Simulation summary

With DD-r²SCANH, we obtain for a Ca dopant on a Zr site ($\mathrm{Ca_{Zr}}$) (8-fold site) in Ge1 O8 Zr3 (#121) (1 out of 6) (remark: doubtful: the run may have ended in a false, metastable or unconverged electronic or spin state) a calculated width of the largest electronic gap close to E$_{F}$ of 5.019 eV and a calculated energy of the lowest unoccupied state relative to the highest occupied state of 0.000 eV.
Calculations on Hg2Zn2S2TeSe (Cm) with LDA (remark: doubtful: it includes the strain energy of another functional's geometry) yield an E$_{form}$ of -0.4 eV per atom.
Calculations on Cl1 Mn1 S2 Sb1 (#62) with sX-LDA (remark: not the ground state) yield a net magnetic moment μ of 1.0 Bohr magnetons per atom.
With HSE, we obtain for a Cl dopant on a S site ($\mathrm{Cl_{S}}$) (site 1 of 2) in B2 C1 S3 Zr6 (#2) (1 out of 9) an average DOS within approximately ±0.4 eV of the Fermi level of 0.262 states/eV per atom.
Calculations on a neutral Hf vacancy (next to 2 Hf, 2 In and 10 Zn) in Hf2Zn3In (Fmmm) (36-atom cell) with GGA-PBEsol yield an average DOS within approximately ±0.4 eV of the Fermi level of 0.511 states/eV per atom.
Calculations on Al3 Sb3 Ti10 (#189) with r²SCAN yield an a of 7.867 Å and a lattice constant c of 5.303 Å.
Calculations on a film with its surfaces parallel to the (100) planes of Ag1 Pd8 (~8 Å slab cut parallel to the {110} planes of the cubic parent structure) with GGA-PBEsol yield an average DOS within approximately ±0.2 eV of the Fermi level of 1.951 states/eV per atom.
With GGA-PBEsol, we obtain for Se substituting for S (site 2 of 3) in Ba2Sn3S8 (C2/m) (1 in 16) a substitution energy E$_{sub}$ of 0.2 eV.
Calculations on neutral interstitial Al ($\mathrm{Al_{i}}$) in Ag1 Al5 Ga1 (#123) (pure-element reservoirs, 28-atom supercell) with HSE (remark: doubtful: it includes the strain energy of another functional's geometry) yield a formation energy E$_{f}$ of -0.2 eV.
With r²SCAN, we obtain for a neutral missing Pt atom ($\mathrm{V_{Pt}}$) (4-fold site) in Ga4 Pd1 Pt3 Y2 (#115) (calculated in a cell of 30 atoms) an average outward displacement of the defect's nearest neighbors of -0.219 Å and a maximum host-atom displacement of 0.230 Å.
Calculations on H2 Li1 N1 (#15) with GLLB-SC yield a directionally averaged hole effective mass (harmonic mean) of 1.573 m0.
Calculations on a C dopant on a P site ($\mathrm{C_{P}}$) in N2 P1 Sb1 Ti4 (#187) (1 out of 4) with LDA (remark: doubtful: it includes the strain energy of another functional's geometry) yield a substitution energy E$_{sub}$ of 2.5 eV.
With r²SCAN, we obtain for a Ti dopant on a Mn site ($\mathrm{Ti_{Mn}}$) in Co1 Mn1 Ni2 (#123) (1 out of 8) (remark: doubtful) an a of 3.613 Å, a lattice constant c of 3.500 Å, a ⟨d⟩ from the doped site to its 12 NNs of 2.536 Å and a relative change in mean atomic volume of 0.140 %.
With HSE, we obtain for the (11-20) surface of La2LuScO6 (P3m1) (5.6 Å film) an average nearest-neighbor distance ⟨d$_{NN}$⟩ of 2.112 Å, a slab thickness between the outermost nuclei of 4.400 Å and a minimum interatomic distance of 1.889 Å.
With LDA, we obtain for a Mo dopant on a Ti site ($\mathrm{Mo_{Ti}}$) in Al3 Ni2 Ru2 Ti1 (#8) (1 out of 4) an average DOS within approximately ±0.4 eV of the Fermi level of 0.554 states/eV per atom.
Calculations on a neutral Si-on-Ge antisite ($\mathrm{Si_{Ge}}$) in Ge1 Si5 (#5) (Ge-rich limit, 48-atom supercell) with vdW-DF-cx (remark: doubtful: it includes the strain energy of another functional's geometry) yield a formation energy E$_{f}$ of -0.1 eV.
With optB88-vdW, we obtain for the Ga1 In4 P5(100) surface (#82) (film thickness 9.1 Å) an ionization energy of 4.5 eV.
With GGA-PBEsol, we obtain for the Be1 Cd2 O3(110) surface (#36) (film thickness 5.0 Å) a specific surface energy of 1.2 J/m².
With MS-B86bl, we obtain for a film with its surfaces parallel to the (001) planes of Br1 Sb1 Sr2 (~10 Å slab cut parallel to the {100} planes of the cubic parent structure) an ionization energy of 3.7 eV.
Calculations on the wurtzite-derived BeSiN$_{2}$(100) surface (film thickness 7.5 Å) with BEEF-vdW (remark: doubtful: it includes the strain energy of another functional's geometry) yield a specific surface energy of 2.5 J/m².
With HISS, we obtain for Fe1 Mg4 Pd4 Pt5 (#12) (closely spaced impurity pair) an average DOS within approximately ±0.4 eV of the Fermi level of 0.286 states/eV per atom, a spin polarization ratio near the Fermi energy of -4.71 %, a net μ$_{spin}$ per cell of 8.031 μB and a largest atomic spin magnetic moment of 3.593 μB.
Calculations on the Al1 C1 Zr2(11$\bar{2}$0) surface (#166) (film thickness 6.6 Å) with GGA-PBEsol yield a work function of 3.1 eV.
With HSE, we obtain for the (010) surface of CdZn3S3Se (Cm) (7.8 Å film) an ionization energy of 6.7 eV.
Calculations on Sn2 Sr1 Te3 (#71) with GGA-PBEsol yield a bulk modulus K of 42 GPa.